Calculated properties

| compound | symmetry | functional | result |
|---|---|---|---|
| In4As3P | P-43m, #215 | LDA | highest zone-centre vibration of the computed cell 302.0 cm⁻¹; energy of mixing from InAs and InP in the F-43m structure 4.272 meV/atom |
| cubic Rb2KCrF6 | - | MACE-MPA-0 (machine-learned potential) | highest zone-centre vibration of the computed cell 502.8 cm⁻¹ |
| Li2Zn2AsP | P-4m2, #115 | LDA | highest zone-centre vibration of the computed cell 406.3 cm⁻¹; energy of mixing from LiZnP and LiZnAs in the F-43m structure 4.654 meV/atom |
| AlGa3P4 | P-43m, #215 | PBEsol+D3(BJ) | highest zone-centre vibration of the computed cell 442.7 cm⁻¹; energy of mixing from AlP and GaP in the F-43m structure 2.059 meV/atom |
| RbNaH2 | P4/mmm, #123 | PBE | highest zone-centre vibration of the computed cell 784.8 cm⁻¹ |
| Ag4BC3 | P-6m2, #187 | SevenNet-0 (machine-learned potential) | highest zone-centre vibration of the computed cell 1946 cm⁻¹ |
| GeSc2SeTeS2 | Imm2, #44 | PET-OMAD-S (machine-learned potential) | highest zone-centre vibration of the computed cell 281.8 cm⁻¹ |
| Ta2Ag3W3 | R-3m, #166 | PET-OMat-S (machine-learned potential) | highest zone-centre vibration of the computed cell 193.5 cm⁻¹ |
| NaLi3C2O6 | C2/m | MACE-MPA-0 (machine-learned potential) | highest zone-centre vibration of the computed cell 1433 cm⁻¹ |
| HfTi3O8 | P-4m2, #115 | PBE | highest zone-centre vibration of the computed cell 708.9 cm⁻¹ |
| BaSrZrTiO6 | I-4, #82 | PBEsol | highest zone-centre vibration of the computed cell 792.8 cm⁻¹ |
| K3NaTeSeO8 | P3m1, #156 | MACE-MPA-0 (machine-learned potential) | highest zone-centre vibration of the computed cell 827.3 cm⁻¹ |
| Sn12Si7Ge | Pm, #6 | PET-OMat-S (machine-learned potential) | highest zone-centre vibration of the computed cell 424.8 cm⁻¹; energy of mixing from Sn3Ge2 and Sn3Si2 in the Cm structure 3.158 meV/atom |
| Li4Zn4As3P | P-43m | LDA | highest zone-centre vibration of the computed cell 393.4 cm⁻¹; energy of mixing from LiZnP and LiZnAs in the F-43m structure 3.343 meV/atom |
| Ca2Cu3O5 | Immm, #71 | MACE-MPA-0 (machine-learned potential) | highest zone-centre vibration of the computed cell 556.2 cm⁻¹ |
| Li4ClF3 | Pm-3m, #221 | r²SCAN | highest zone-centre vibration of the computed cell 637.4 cm⁻¹ |
| Cd4Te3Se | P-43m | PBE | highest zone-centre vibration of the computed cell 151.3 cm⁻¹; energy of mixing from CdTe and CdSe in the F-43m structure 9.926 meV/atom |
| Ba3CaF4Cl4 | I4mm, #107 | PET-MAD-S 1.6 (machine-learned potential) | highest zone-centre vibration of the computed cell 324.3 cm⁻¹; energy of mixing from CaFCl and BaFCl in the P4/nmm structure 26.08 meV/atom |
| NaBiSO | I41md, #109 | MACE-MPA-0 (machine-learned potential) | highest zone-centre vibration of the computed cell 376.3 cm⁻¹ |
| Sn3Si | P-4m2, #115 | GFN1-xTB (tight binding) | highest zone-centre vibration of the computed cell 340.9 cm⁻¹; energy of mixing from Si and Sn in the Fd-3m structure 84.35 meV/atom |
| Si2GeC | P-4m2, #115 | PET-MAD-S 1.6 (machine-learned potential) | highest zone-centre vibration of the computed cell 650.7 cm⁻¹ |
| In4AsP3 | Amm2, #38 | PET-OMat-S+D3(BJ) (machine-learned potential) | highest zone-centre vibration of the computed cell 316.9 cm⁻¹ |
| Si2Ge3C3 | R3m | GFN1-xTB (tight binding) | highest zone-centre vibration of the computed cell 604.5 cm⁻¹ |
| Ag2LuB6 | Cmmm, #65 | PET-OMAD-S (machine-learned potential) | highest zone-centre vibration of the computed cell 807.7 cm⁻¹ |